First-principles data

a-Ta₂O₅, reaction Ta-O + H2S → Ta-SH + H-O of one molecule with one Ta-O bond, at one 1.84 Å bond picked for a low transition state, with the attacked Ta bonded to 6 O, and the leaving O to 2 Ta at an angle of 141° to the bond by r2SCAN on r2SCAN+rVV10 geometries (remark: the same calculation in r2SCAN+rVV10 missed its lab check on reaction energies; a learned potential made the glass; other bonds change too; the search is unsure in glasses with a metal; the attacked bond doesn't fully break) => ΔE_r with respect to the isolated gas molecule and the empty glass host (exothermic if < 0) 0.96 eV
reaction AlH2(EtCp)* → AlH2* + (EtCp)* on Al-terminated NiAl(100) by RPBE//rev-vdW-DF2 (remark: this method puts whole depositions too far uphill; an adsorbate's ring lies on the surface, and has nearly left its metal) => reaction energy at infinite separation of the adsorbed species -0.83 eV
elementary step SiHN(C(CH₃)(NCH₃))(CH₃)* → SiH* + Me-amd* on CoSi₂(110) with mixed Co/Si termination, Me-amd: N,N'-dimethylacetamidinate by optB88-vdW//rev-vdW-DF2 (remark: not checked against measurements) => reaction energy at infinite separation of the adsorbed species -0.41 eV
elementary step HCO* → CH* + O* on CoAl(110) (Al/Co termination, Al(CH₃) precoverage 3.3 nm⁻²), 0.91 nm² cell by RPBE//rev-vdW-DF2 (remark: not checked against measurements; the program warned about an electronic state) => reaction energy at infinite separation of the adsorbed species -0.82 eV
Si(100)-(2×1) passivated with one H per dimer atom (two per dimer), etch step I(g) → I (on its neighbour Si and a further Si), with the surface's Si-Si parted (the first reaction of I• near the Si-Si back bond of (*Si)2(*SiH)SiI), 1.18 nm² cell by RPBE//r2SCAN+rVV10 (remark: not checked against measurements; without the halogen atom's spin-orbit coupling) => reaction energy ΔE_r from the isolated reactants to the product 0.19 eV
the reaction CH3CH(CH)O* → CH3CHCH* + O* on Si/Ti-terminated C54-TiSi2(131) (axes a < b < c) by r2SCAN+rVV10//rev-vdW-DF2 (remark: not checked against measurements) => reaction energy at infinite separation of the adsorbed species -1.52 eV
a-SrTiO₃, reaction Sr-O + H2 → Sr-H + H-O of one molecule with one Sr-O bond, lowest found in a search over such bonds by r2SCAN+rVV10 (remark: this method missed its lab check on reaction energies; a learned potential made the glass; the search is unsure in glasses with a metal; reducing the cations instead may be far more favourable; the attacked bond doesn't fully break) => ΔE_r with respect to the isolated gas molecule and the empty glass host (exothermic if < 0) 0.08 eV
ZnF2(110) with one added ZnF2 unit, ligand transfer F* + Al(CH3)3 → CH3* + AlF(CH3)2, which hands CH3 to the added Zn atom (originally bonded to 5 F), 1.65 nm² cell by rev-vdW-DF2//r2SCAN+rVV10 (remark: not checked against measurements; a surface atom is also pulled from its site) => overall reaction energy, separated reactants to separated products -1.15 eV, energy of the adsorbed products relative to the separated reactants, before desorption -2.88 eV, energy change on desorption of the gaseous product 1.73 eV
fragmentation of surface-bound Mo(NH₃)(PF₃)₄ into surface-bound Mo(NH₃)(PF₃)₃ and PF₃ on the (001) face of beta-Mo₂N terminated by molybdenum and nitrogen by optB88-vdW//rev-vdW-DF2 (remark: this method puts whole depositions too far uphill) => reaction energy at infinite separation of the adsorbed species -1.11 eV
SiH₂I₂* → SiH₂I* + I* elementary reaction on Si-terminated IrSi ((011) facet, axes b < a < c) with an Si precoverage of 7.6 per nm², 1.57 nm² cell by rev-vdW-DF2 (remark: not checked against measurements; the surface itself rearranges) => reaction energy at infinite separation of the adsorbed species -1.08 eV
the reaction cyclo[CH2CH2CH2CH2CHCH]* → cyclo[CH2CH2CH2CHCHCH]* + H* on Si-terminated hexagonal MoSi2(10-11) by r2SCAN+rVV10//rev-vdW-DF2 (remark: not checked against measurements) => reaction energy at infinite separation of the adsorbed species 0.59 eV
reaction Al(CH3CH(CH2)CH3)(MeCp)* → Al(MeCp)* + CH3CH(CH2)CH3* on Al-terminated D023-ZrAl3(110) by rev-vdW-DF2 (remark: this method puts whole depositions too far uphill) => reaction energy at infinite separation of the adsorbed species -0.17 eV
a-MgSiO₃, reaction Si-O + H2 → Si-H + H-O of one molecule with one Si-O bond, lowest found in a search over such bonds by r2SCAN on r2SCAN+rVV10 geometries (remark: the same calculation in r2SCAN+rVV10 missed its lab check on reaction energies; a learned potential made the glass; the search is unsure in glasses with a metal) => ΔE_r with respect to the isolated gas molecule and the empty glass host (exothermic if < 0) 0.46 eV
dissociation of adsorbed SiH₂I₂ into adsorbed SiHI₂ and H on the Si/Ti-terminated Ti₅Si₃(0001) surface by RPBE//rev-vdW-DF2 (remark: not checked against measurements; the program warned about an electronic state; an adsorbate has partly split) => reaction energy at infinite separation of the adsorbed species -1.22 eV
reaction HF* → F* + H* on Al/Cu-terminated η2-CuAl(001) (axes b < c < a) by optB88-vdW//rev-vdW-DF2 (remark: not checked against measurements) => reaction energy at infinite separation of the adsorbed species -1.90 eV
elementary step CoCl₂* → CoCl* + Cl* on CoSi(100) (Co/Si termination, CH₃ precoverage 6.8 nm⁻²), 1.17 nm² cell by optB88-vdW//rev-vdW-DF2 (remark: this method puts whole depositions too far uphill; the layer rearranges into a higher form than its reference, and a lower one may exist) => reaction energy at infinite separation of the adsorbed species -0.13 eV